First-principles data

1. C₂H₂ adsorbed on Ru(0001)-(2×2)-O with 0.25 ML O in hcp hollows, molecular adsorption, coverage 0.99 nm⁻²: vdW-DF2 shortest adsorbate–surface C–Ru distance 2.09 Å